Simulation summary

compound  symmetry  expt.  method  ΔE$_{f}$ [eV/atom]
hexagonal Pb$_{3}$Rb$_{5}$Br$_{12}$  No. 189  -  r²SCAN+rVV10  -1.47
tetragonal Al$_{11}$Ba  No. 141  -  r2SCAN  -0.07
trigonal RhNi$_{3}$Se$_{8}$  No. 164  -  r²SCAN+rVV10  -0.38
SrRuGe3  I4mm  -  r2SCAN  -0.42
Ti2Ir2BiSb  Pm, No. 6  -  r2SCAN  -0.75
monoclinic Ga$_{2}$Pt$_{4}$La$_{3}$  No. 12  -  r2SCAN  -1.15
orthorhombic Ir$_{2}$Rh$_{3}$La$_{2}$B$_{4}$  No. 69  -  r2SCAN  -0.80
tetragonal Ba$_{3}$P$_{2}$  No. 122  Ba3P2 (phase not stated): formation enthalpy = -118 kcal/mol (298 K)  r²SCAN+rVV10  -1.26